{"formula": "monoclinic MoNbS2Se2", "sg": "No. 6", "case": "neutral v_S defect (site 1 of 4), supercell of 24 atoms", "xc": "BEEF-vdW", "density of states within about 0.4 eV of the Fermi energy [states/eV per atom]": 0.512}
{"formula": "hexagonal Ti2Cr2AlC3 (titanium chromium aluminum carbide)", "sg": "No. 194", "xc": "HISS", "density of states within about 0.4 eV of the Fermi energy [states/eV per atom]": 0.158, "spin polarization ratio near the Fermi energy [%]": 1.46, "largest atomic spin magnetic moment [μB]": 2.564}